Calculated properties

- Nb4MoSSe9 (No. 160): rVV10 cell length a 3.467 Å, lattice parameter c 95.87 Å
- HfTaW2Si4C8 (No. 8): GGA-PBEsol theoretical density 8.117 g/cm^3, ⟨d_NN⟩ 1.941 Å, cell length a 22.70 Å, b-axis lattice constant 3.165 Å, lattice parameter c 5.480 Å, β (conventional cell) 103.6 degrees
- MgInBr3 (No. 62), (001) surface plane, 7.6 Å thick film: r²SCAN electron affinity χ 2.84 eV
- LaPdAuSn2 (No. 11), (010) surface plane, 9.2 Å thick film: GGA-PBEsol electronic DOS in a window of about ±0.2 eV centered on the Fermi energy 0.567 states/eV per atom
- PtPd3Au2 (No. 123): r²SCAN electronic DOS in a window of about ±0.2 eV centered on the Fermi energy 1.162 states/eV per atom
- Ba2LaAg6 (No. 191), (10-10) surface plane, 7.2 Å thick film: MACE-MPA-0 (machine-learned potential) E_surf 0.57 J/m2
- TaNi6Zn (No. 187), neutral Ni vacancy (site 1 of 2), 24-atom cell, μ_i = μ_i(pure element): r²SCAN formation enthalpy 1.54 eV
- TiRhPdCu (No. 47), Ta on the Ti site, substitution level 1/8: HSE electronic DOS in a window of about ±0.4 eV centered on the Fermi energy 0.322 states/eV per atom
- InCuGa2O4 (No. 2), N on the O site (site 2 of 4), substitution level 1/16: r²SCAN substitution energy E_sub 3.58 eV
- Ca2In8Sn (Cmmm), Pb substituting for In (site 3 of 3), 1 in 24: r²SCAN substitution energy E_sub 0.11 eV
- LaCo (No. 166), Au on the Co site, substitution level 1/14: WC electronic DOS in a window of about ±0.4 eV centered on the Fermi energy 1.491 states/eV per atom
- Cu3Sn, (0001) thin film, slab thickness of about 8 Å: LDA electronic DOS in a window of about ±0.2 eV centered on the Fermi energy 0.279 states/eV per atom